At the HSE06 hybrid DFT level, SrIrZnGa (R3m) shows a computed band gap of 0.0 eV.

At the DFT (PBEsol) level, Cs$_2$Se$_4$TlV (I$\bar{4}$2m, No. 121) (under an applied pressure of 1 GPa) (remark: without LO-TO splitting) shows a highest zone-center phonon of 385 cm⁻¹.

At the r²SCAN+D3(BJ) level, CsAg3Se2 (P-3m1) (remark: doubtful: it includes the strain energy of another functional's geometry) shows a formation energy of -0.5 eV per atom.

According to AM05, AlIn$_2$N$_3$ (P3m1, No. 156) (uniaxial strain ε = -0.5% along [0001]) has an energy relative to the unstrained cell of 0.312 meV/atom and a uniaxial stress, positive in tension of -1.334 GPa.